Calculated properties

Mo14Rb4N21 (space group P-6) by r²SCAN => bulk modulus 152 GPa
ZnCd2MgTe4 (space group I-4) by r2SCAN+rVV10 => bulk modulus 44 GPa
LiSr2BiTe (space group P63/mmc) by r2SCAN+rVV10 => bulk modulus 35 GPa
Zr4HgN3 (space group P63/mmc) by r²SCAN => bulk modulus 188 GPa
Pd4CaBaSi4 (space group P4/nmm) by r²SCAN => bulk modulus 62 GPa
TaThN3 (space group Pnma) by PBEsol => bulk modulus 166 GPa
SbTeSe4 (space group P2/m) by r2SCAN+D4 => bulk modulus 31 GPa
Ta8KB2Te8 (space group Cm) by r²SCAN => bulk modulus 22 GPa
MoSi2-type AlAu2 by r²SCAN => bulk modulus 150 GPa
Hf2KSe4 (space group Pnma) by r2SCAN+rVV10 => bulk modulus 62 GPa
AlCo3Ta2 (space group P63/mmc) by r²SCAN => bulk modulus 203 GPa
Co3YO6 (space group C2/m) by r²SCAN => bulk modulus 171 GPa